DFT results

| Formula | Space group | Method | Result |
|---|---|---|---|
| Li$_{3}$Mn$_{2}$Cr$_{3}$S$_{8}$ (lithium manganese chromium sulfide) | P$\bar{3}$m1 | r²SCAN+rVV10 | ΔE$_{f}$ -1.23 eV atom⁻¹ |
| Na$_{3}$ScTiS$_{5}$ (sodium scandium titanium sulfide) | Cm | vdW-DF3-opt2 | ΔE$_{f}$ -1.53 eV atom⁻¹ |
| selenium monosulfide | C2 | r²SCAN+rVV10 | net spin moment 0.00 μ_B/atom |
| PrZrAs (praseodymium zirconium arsenide) | I4/mmm | r²SCAN+rVV10 | density 7.10 g/cc; formation energy ΔE$_{cp}$ relative to the most competing phases 45 meV/atom; density of states at the Fermi level 0.65 per eV per atom |
| Na$_{3}$Al$_{3}$P$_{4}$ (sodium aluminum phosphide) | P$\bar{4}$3m | r²SCANh | calculated E$_{g}$ 1.38 eV |
| KLuMg2Pb2 | P4/nmm | r2SCAN | net spin moment 0.00 μ_B/atom |
| NaLi(BF$_{4}$)$_{2}$ | F$\bar{4}$3m | PBE | density 2.35 g/cc; formation energy ΔE$_{cp}$ relative to the most competing phases 80 meV/atom; atomization energy per atom 4.92 eV atom⁻¹ |
| CsNi3PbSn4 | P3m1 | r2SCAN | net spin moment 0.00 μ_B/atom |